DFT results

gas-phase dissociation InMe2(OAc) → InMe2 + OAc; r²SCAN-D4//ωB97X-D3(BJ) (remark: not checked against measurements); bond dissociation energy at 0 K 4.23 eV
CoCp2 adsorbed on bare C54-TiSi2(001), coverage 0.64 per nm², intact; r²SCAN+rVV10 (remark: partly dissociated, with a bond stretched by over 18%; the thin slab distorts; the surface is metastable, as it has a lower form); shortest bond from adsorbate Co to surface Ti 2.54 Å; shortest bond from adsorbate C to surface Ti 2.33 Å; shortest bond from adsorbate Co to surface Si 2.17 Å; shortest bond from adsorbate H to surface Ti 2.07 Å; largest change in Co-C bond length on adsorption 2.151 Å; largest change in C-C bond length on adsorption 0.047 Å
sapphire (aluminum(III) oxide), carbon at an interstitial site, net spin 0 μB at charge +2 and 1 μB at charge +1, in a metastable form at charge +2; HISS (remark: the same atoms are lower as another defect; one charge is never the lowest (negative U)); mass-weighted displacement ΔQ between the charge states (+2/+1) 3.41 amu^½ Å; largest displacement of an atom between the charge states (+2/+1) 0.55 Å
rutile-structured TiO2 with 2 aluminum substituted for titanium and 1 missing oxygen atom per 8 formula units, lowest arrangement found, (110) film clamped to the lattice of RuO2, space group Cm; r²SCAN+rVV10 (remark: not checked against measurements); mean bond length of Al 1.886 Å; shortest bond of Al 1.804 Å; effective coordination number of Al 5.4; largest displacement of Al from its ideal site 0.32 Å; mean bond length of Ti 1.931 Å; shortest bond of Ti 1.776 Å
Hf2PbC (space group P63/mmc); RPBE + Boltzmann transport (remark: the same calculation in r2SCAN missed its lab check); electron mean free path at 295 K, as ρλ over the phonon-limited resistivity (along a) 7.98 nm; electron mean free path at 295 K, as ρλ over the phonon-limited resistivity (along c) 7.52 nm; current-weighted electron mean free path at 295 K (along a) 8.41 nm; current-weighted electron mean free path at 295 K (along c) 8.10 nm
substrate-free Hf0.5Zr0.5O2 film 6 cation layers thick, cut parallel to the (001) plane of the monoclinic P21/c crystal, Hf and Zr in alternate planes, in-plane lattice relaxed, with areas as cut, bare; one-shot HSE06 on r²SCAN+rVV10 orbitals and geometries (remark: not checked against measurements); energy of the crystal that it was cut from relative to the bulk monoclinic (P21/c) phase 0.1 meV per cation
monoclinic zirconium(IV) oxide (space group P2_1/c), carbon at an interstitial site, charge +1, spin 1/2, about C1 symmetry, nucleus: Zr with 7 O at 2.08 to 2.24 Å and 1 C at 2.39 Å, 2.39 Å from the atom with the most spin; PBEsol on HSE06 geometries (remark: this charge is never the stable one; the isotropic part lacks core polarization); axial ⁹¹Zr hyperfine coupling b (A∥ = a + 2b) -6.30 MHz
initially bare In2O3(111) slab in the bixbyite structure with 5.1 O/nm² removed and 2 Br added in place of each, 1.78 nm² cell; r²SCAN+rVV10 (remark: a rebuilt layer, which a real surface needn't reach); mean Bader charge (added Br bonded to 1 In) -0.50 e; mean Br-In bond length (added Br bonded to 1 In) 2.473 Å
the gas-phase dissociative ionization e⁻ + PhEt → CH2Ph + CH3⁺ + 2 e⁻, parent molecule: ethylbenzene; B2GP-PLYP-D3(BJ)//ωB97X-D3(BJ) (remark: this method's mean absolute error is over its lab check's limit; spin-contaminated); thermochemical threshold energy at 0 K 13.13 eV
otherwise H-covered Si(110), band of the rock of SbH2 bonded to Si (one mode per cell) at the reacting site after the step SbH3(g) → SbH2* + H* (at two bonded surface atoms (bare Si and bare Si)), 1.3 nm² cell; DFT (PBEsol) (remark: not checked against measurements; the product may have lower forms); infrared intensity (per cell, field normal to the surface) 0.8 km/mol
TiN (space group Fm-3m), in shear on (001) along [100], other stresses relaxed; DFT (PBEsol) (remark: not checked against measurements); engineering shear strain at the peak stress 29.8 %
solid-phase SiBr4, molecular crystal, space group P21/c, 4 formula units per primitive cell; rev-vdW-DF2 (remark: this method missed its lab check on differences between like compounds; probably too high, as the crystal has no thermal expansion or disorder); sublimation entropy at 298 K and 1 bar 157 J/(mol K)
bare Co(0001), reaction MoO2Cl2 → MoOCl2* + O* at a full inhibitor layer of (dimethylamino)trimethylsilane (bound by SiMe3(NMe2) → SiC5H14N* + ½ H2; 2.0 per nm²), 1.47 nm² cell; r²SCAN+rVV10 (remark: its electronic state is in doubt); Bader charge of the reacting Mo atom at the transition state 1.59 e; Bader charge of the reacting O atom at the transition state -1.04 e
RuO4* → RuO3* + O* on Ru(0001) precovered with 7.9 CO/nm², 1.02 nm² cell; harmonic transition-state theory on rev-vdW-DF2 (remark: this method missed its lab check on clean surfaces' barriers); log10 of the backward rate constant in s⁻¹ (300 °C, per site at unit coverages) 3.9; log10 of the reaction probability per collision from the gas (300 °C, if the layer doesn't block it) 0.0
bulk diffusion of N in fcc Rh; DFT (PBEsol) (remark: the same calculation in r2SCAN missed its lab check); migration barrier of the interstitial N 1.40 eV
hexagonal gallium mononitride, germanium–hydrogen complex (Ge(Ga)–H(i)), charge 0, Cs symmetry, local vibrational mode: the 3rd highest of 3; RPBE at r²SCAN's lattice; harmonic wavenumber 1235 cm-1
Cl-covered Si0.5Ge0.5(001) 2×1 surface, epitaxially strained by −2.0% to match Si, reaction GeH4(g) + Cl* → H* + GeH3Cl(g) (exchange with a surface group; the two bonds swap partners) at a surface Si atom, 2.36 nm² cell; transition-state theory on ωB97M-V//r²SCAN+rVV10 (remark: not checked against measurements; one random arrangement of the alloy); log10 of the rate of crossing the barrier in s⁻¹ (from the gas at 1 Torr, per free site, 400 °C) -8.2; log10 of the rate of crossing the barrier in s⁻¹ (from the gas at 1 Torr, per free site, 600 °C) -5.6; log10 of the rate of crossing the barrier in s⁻¹ (from the gas at 1 Torr, per free site, 800 °C) -3.9; log10 of the rate of crossing the barrier in s⁻¹ (from the gas at 1 Torr, per free site, 1000 °C) -2.7
gaseous Ti(NMe2)2; PBE0-D3(BJ); energy of the broken-symmetry singlet relative to the triplet 33.0 kJ/mol
bcc Mo(110) / 4 atomic planes of bcc Ta(110) / fcc Cu(111) junction, listed from the bottom up, matched at 7:7:9 surface cells, strained by up to 3.9%, each crystal's close-packed rows turned from the last one's by 0° then 6°; RPBE (remark: the same calculation in r2SCAN missed its lab check; an idealized interface); work of adhesion (between the lower Mo and the Ta) 5.21 J/m²; work of adhesion (between the Ta and the upper Cu) 2.91 J/m²
Mo (space group Im-3m), randomly placed interstitial H atoms, 12.0 per 100 lattice sites, atoms at rest, averaged over directions; LDA + Kubo-Greenwood on PBEsol geometries (remark: not checked against measurements); residual resistivity 9.5 μΩ cm; residual resistivity per defect concentration 0.79 μΩ cm per % of sites
amorphous In-Zn-O with In:Zn = 1:5, Zn atom (bonded to 4 O; to 5 O without the defect; 2.03 Å from the defect) at an O vacancy holding one H (charge +1; as H on metal; the missing O was bonded to 4 Zn; nearest metals Zn at 2.0 Å, Zn at 2.1 Å, Zn at 2.2 Å, Zn at 2.6 Å and Zn at 3.6 Å); HSE06 on r²SCAN geometries (remark: such values missed their lab check; a learned potential made the glass; includes a lasting rearrangement of the glass); quadrupole coupling C_Q of ⁶⁷Zn 15.0 MHz
a-InGaZnO4 (cooling rate 270 K/ps), O atom (bonded to 3 In; 3.84 Å from the defect) at interstitial H (charge +1; as a hydroxyl; nearest metals Ga at 2.3 Å, In at 2.5 Å, Ga at 2.5 Å, Zn at 2.6 Å and Ga at 2.7 Å); r2SCAN meta-GGA (remark: not checked against measurements; a learned potential made the glass; without the cell's charged background, about 0.2 eV higher per unit of positive charge; with the core hole its sign may differ); initial-state O 1s binding-energy shift (relative to its element's mean in the defect-free film) -0.11 eV; initial-state O 1s binding-energy shift (relative to the same atom without the defect) 0.16 eV
borophosphosilicate glass (Si28B6P4O75, B:P:Si = 3:2:14), reaction P-O + H2O → P-OH + H-O of one molecule with one P-O bond, at one 1.58 Å bond picked for a low transition state, with the attacked P bonded to 4 O, and the leaving O to 1 P and 1 Si at an angle of 131° to the bond, before the molecule comes; r²SCAN+rVV10 (remark: the glass is a bond-switching model); Bader charge of the attacked P 3.77 e; Bader charge of the leaving O -1.59 e
hydroxylated monoclinic HfO2(001), with 7.6 bridging OH per nm², reaction O-H* + WF6 → O-WF5* + HF (first ligand exchange), 1.06 nm² cell; r²SCAN+rVV10; zero-point correction to the adsorption energy before reaction 0.05 eV